DFT results

- 4H-SiC in P63mc, Si on C's site next to interstitial C, 4H polytype, charge +1, spin 1/2, on the quasi-cubic site of C, about Cs symmetry, nucleus: Si with 1 C at 1.90 Å and 4 Si at 2.18 to 2.33 Å, part of the defect, 1.9 Å from the atom with the most spin: r2SCAN on HSE06 geometries (remark: this charge is never the stable one) net spin on the atom (in its Voronoi cell) 0.024 electrons
- baddeleyite-type HfO2, Zr(Hf)-In(Hf), charge +1, spin 1, about C1 symmetry, nucleus: Hf with 7 O at 2.07 to 2.19 Å, 3.71 Å from the atom with the most spin: DD-PBE0 on HSE06 geometries net spin on the atom (in its Voronoi cell) -0.017 electrons